Crystal, Symmetry, Theory, Result
AgAlTe4Zn2, I-42m, Boltzmann equation in r2SCAN+rVV10, "coherence fraction κC/(κP + κC) at 300 K from r2SCAN BTE calculations 1.99 %; lattice thermal conductivity anisotropy ratio κ_max/κ_min at 300 K (BTE, r2SCAN) 1.15; 300 K lattice thermal conductivity (LTC) in the lowest-κ direction from r2SCAN Boltzmann transport calculations 4.08 W/m·K; ⟨Γ/ω⟩ (phonon BTE, r2SCAN, 300 K) 1.36 %; directionally averaged lattice thermal conductivity κL at 300 K from the r2SCAN phonon BTE 4.47 W/m·K"
AgHg2GaTe4, Pmn21, Boltzmann equation in r2SCAN+rVV10, "coherence fraction κC/(κP + κC) at 300 K from r2SCAN BTE calculations 21.23 %; lattice thermal conductivity anisotropy ratio κ_max/κ_min at 300 K (BTE, r2SCAN) 1.39; 300 K lattice thermal conductivity (LTC) in the lowest-κ direction from r2SCAN Boltzmann transport calculations 0.37 W/m·K; ⟨Γ/ω⟩ (phonon BTE, r2SCAN, 300 K) 6.82 %; average lattice thermal conductivity at 300 K (r2SCAN+rVV10) 0.46 W/m·K"
Li8N12W6Zr, C2/m, Boltzmann equation in r2SCAN, coherence fraction κC/(κP + κC) at 300 K from r2SCAN BTE calculations 1.07 %; mode-averaged phonon linewidth normalized by frequency at 300 K with the r2SCAN meta-GGA 0.7 %
BeMgS2, I-42d, Boltzmann equation in r2SCAN, "coherence fraction κC/(κP + κC) at 300 K from r2SCAN BTE calculations 1.00 %; lattice thermal conductivity anisotropy ratio κ_max/κ_min at 300 K (BTE, r2SCAN) 1.19; 300 K lattice thermal conductivity (LTC) in the lowest-κ direction from r2SCAN Boltzmann transport calculations 21.43 W/m·K; ⟨Γ/ω⟩ (phonon BTE, r2SCAN, 300 K) 0.60 %; r²SCAN-calculated mean κph at 300 K 24.2 W/m·K"